First-principles data

- (0001) SbSiTe3 surface (space group R-3, No. 148): r2SCAN+rVV10 surface energy 0.14 J/m2
- zincblende MgS, carriers: both: a thermal average over PBEsol's bands (fitted to HSE06's, with spin-orbit coupling) holes' conductivity mass on HSE06's bands 1.815 mₑ
- Mg2HgZnSe4 (space group I-42m, No. 121): AMSET without the carriers' screening of phonons (r2SCAN's bands fitted to HSE06's, with spin-orbit coupling) mobility of holes at 600 K by AMSET 6 cm²/(V s), peak power factor with holes at 600 K by AMSET 7.4 μW/(cm K²), Seebeck coefficient with 10¹⁹ holes per cm³ at 600 K by AMSET 443 μV/K, peak figure of merit with holes at 600 K for an assumed lattice 0.33, mobility of holes at 600 K by AMSET along the second-best axis 7 cm²/(V s), rate at which polar phonons scatter holes in the pure crystal at 600 K 265.4 per ps
- TaRuSb (space group F-43m, No. 216): DD-r2SCANH with spin-orbit coupling theoretical band gap 1.11 eV
- Ti4GaC2 (space group P6_3/mmc, No. 194): r2SCAN+rVV10 bulk modulus 154 GPa
- CaAgAs (space group Pnma, No. 62): r2SCAN formation energy -0.87 eV/atom
- Sc4Pt2In5 (space group P2/m, No. 10): r2SCAN shear modulus 42 GPa, Young's modulus 108 GPa
- HfBeBi (space group Cmcm, No. 63): G0W0@r2SCAN lifetime of electrons at 2 eV by G0W0 7.4 fs, inelastic mean free path of electrons at 2 eV by G0W0 2.8 nm, inelastic mean free path of electrons at 5 eV by G0W0 0.8 nm, lifetime of holes at 2 eV by G0W0 4.5 fs, inelastic mean free path of holes at 2 eV by G0W0 2.62 nm
- WO2F (space group C2/c, No. 15): r2SCAN+U, with PBEsol+U's ε∞ static dielectric constant 22.4
- WSi (space group Cmcm, No. 63): r2SCAN net magnetic moment 0.00 μB/atom
- HP-Bi2O3: MPB, on r2SCAN with the gap of HSE06 shortest wavelength at which a waveguide's dispersion is anomalous 723 nm
- Rb5TbO4 (space group Pmmn, No. 59): G0W0@r2SCAN (remark: 4f levels left out) theoretical excess of the least direct gap over the band gap by G0W0, before the exciton 0.00 eV
- Y3Pt2Ga9 (space group Immm, No. 71): r2SCAN density 8.33 g/cm³, energy above competing phases 10 meV/atom, cohesive energy 4.28 eV/atom, states at Fermi level 0.28 per eV per atom
- Fe5Ga (space group Cmmm, No. 65): r2SCAN density 7.99 g/cm³, energy above competing phases 23 meV/atom, cohesive energy 4.43 eV/atom, states at Fermi level 0.52 per eV per atom
- Y2Ir5P2 (space group P4/mmm, No. 123): r2SCAN bulk modulus 202 GPa
- (100) RuNbO4 surface (space group I4_1md, No. 109): r2SCAN surface energy 1.08 J/m2